First-principles data

| compound | symmetry | system | theory | remark | result |
|---|---|---|---|---|---|
| hexagonal YNiIn | P-62m, No. 189 | - | LDA (VWN) | - | density of states within about 0.2 eV of the Fermi energy 0.804 states/eV per atom |
| orthorhombic InBSbAs | Pmm2, No. 25 | - | DFT (PBEsol) | - | density of states within about 0.4 eV of the Fermi energy 0.246 states/eV per atom |
| hexagonal UFeGa | P-62m, No. 189 | +1.6% uniaxial strain along [0001] | DFT (PBEsol) | - | mean atomic volume 15.6 Å^3/atom |
| Ca4In4AsP3 | Pm | - | PET-OMAD-S (machine-learned potential) | - | bulk modulus B_0 47 GPa |
| orthorhombic Li2HgSiS2Se2 | Fmm2, No. 42 | - | DFT (PBEsol) | without LO-TO splitting | highest Γ-point phonon frequency 490 cm⁻¹ |
| monoclinic RbRh3O6 | C2/m, No. 12 | - | DFT (PBEsol) | doubtful | E_form -1.05 eV/atom |
| tetragonal Ag3Zn2F7 | I4/mmm, No. 139 | - | DFT (r2SCAN) | - | harmonic mean of the directional hole effective masses 4.090 m₀ |
| zircon-type HfSiO4 | - | -1% uniaxial strain along [001] | GAM | - | calculated minimum vertical band gap 5.506 eV |
| Y2Pt3PdGa2 | P3m1 | - | MS-B86bl | doubtful: it includes the strain energy of another functional's geometry | E_form -1.06 eV/atom |
| tetragonal AuBF5 | P4/n, No. 85 | - | HSE06+D3(BJ) | doubtful: a missing or small moment may come from starting with too little spin, or none | calculated energy gap 0.00 eV |
| orthorhombic Ba2CdSb2 | Cmc2_1, No. 36 | - | hybrid DFT (HSE06) | - | calculated energy gap 1.05 eV |
| cubic Sc2RhCu | Fm-3m, No. 225 | - | hybrid DFT (HSE06) | - | calculated energy gap 0.00 eV |
| cubic AuAg | Pm-3m, No. 221 | - | EAM (force field) | - | energy per atom referenced to the P21/m structure 59.49 meV per atom |
| cubic TaMo15 | Pm-3m, No. 221 | - | hybrid DFT (HSE06) | doubtful | elastic stiffness c44 117.6 GPa |
| rhombohedral SrAlB2O6 | R-3, No. 148 | at 2 GPa | DFT (PBEsol) | - | density of states within about 0.2 eV of the Fermi energy 0.944 states/eV per atom |
| Hg3S2Se | P63mc | +1% biaxial strain in the (0001) plane | DFT (LDA) | - | mean atomic volume 26.2 Å^3/atom |
| tetragonal Nb3MoRu2 | P4/mmm, No. 123 | +2% biaxial strain in the (001) plane, other dimensions held | revTPSS | - | density of states within about 0.2 eV of the Fermi energy 0.822 states/eV per atom |
| cubic ZrPdAuPb | F-43m, No. 216 | - | WC | - | calculated energy gap 0.00 eV |
| HfZr2S3Se3 | Cm | - | HSE03 | - | calculated energy gap 1.16 eV |
| orthorhombic PtSeO4 | Cmcm, No. 63 | - | CHGNet 0.3.0 (machine-learned potential) | - | mean atomic volume 12.6 Å^3/atom |
| tetragonal BaCaSn2O6 | P4/mmm, No. 123 | - | DFT (PBEsol) | - | mean atomic volume 13.5 Å^3/atom |
| orthorhombic Ba2TaNbO7 | Amm2, No. 38 | - | SevenNet-l3i5 (machine-learned potential) | - | min. optical phonon freq. at Γ (imag. as negative) -50.85 cm⁻¹ |
| orthorhombic UH2O4 | Cmce, No. 64 | +2% biaxial strain in the (100) plane | hybrid DFT (HSE06) | - | calculated minimum vertical band gap 4.004 eV; harmonic mean of the directional hole effective masses 1.323 m₀ |
| orthorhombic V2CrSi6 | C222, No. 21 | +3% biaxial strain in the (100) plane | DFT (PBEsol) | - | density of states within about 0.2 eV of the Fermi energy 0.649 states/eV per atom; strain-induced change in total energy 30.36 meV per atom; average in-plane normal stress (+ tensile, − compressive) 12.55 GPa |
| BaIrPtO6 | P312 | - | hybrid DFT (HSE06) | - | total magnetic moment per atom 0.33 μB per atom |
| tetragonal NbW6Al | P4/mmm, No. 123 | +2.4% biaxial strain in the (001) plane | DFT (r2SCAN) | - | unit-cell edge length a 4.594 angstrom; unit cell dimension c 6.214 angstrom; density ρ 15.48 g/cm^3; mean NN distance 2.771 angstrom; distance from niobium to the closest atom in its first coordination shell 2.768 angstrom; maximum first-shell bond length around niobium 2.768 angstrom |
| orthorhombic Pd5Ni4 | Immm, No. 71 | +1% uniaxial strain along [100] | DFT (r2SCAN) | - | unit-cell edge length a 2.745 angstrom; unit-cell edge length b 8.086 angstrom; unit cell dimension c 10.81 angstrom; density ρ 10.62 g/cm^3; mean NN distance 2.570 angstrom; distance from palladium to the closest atom in its first coordination shell 2.549 angstrom |
| tetragonal La2Au3AlSn4 | P-4m2, No. 115 | - | mTASK | - | 589 nm reflectivity 56.08 %; n at 589 nm 3.305; optical constant k at λ = 589 nm 3.401; n at 193 nm 1.178; optical constant k at λ = 193 nm 1.927 |
| 3R-Lu2CCl2 | - | at 2 GPa | HSE06+D3 | - | calculated energy gap 1.71 eV |
| Rh4CuAl5 | P4/mmm | +1.2% biaxial strain in the (001) plane | DFT (r2SCAN) | - | unit-cell edge length a 3.000 angstrom; unit cell dimension c 14.81 angstrom; density ρ 7.598 g/cm^3; mean NN distance 2.585 angstrom; distance from rhodium to the closest atom in its first coordination shell 2.585 angstrom; maximum first-shell bond length around rhodium 2.596 angstrom |
| tetragonal V4Fe5Al | P4/mmm, No. 123 | - | DFT (PBEsol) | - | total magnetic moment per atom 0.22 μB per atom |
| C6H6N2O4S | Cc | - | HSE06+D3 | - | calculated energy gap 3.93 eV |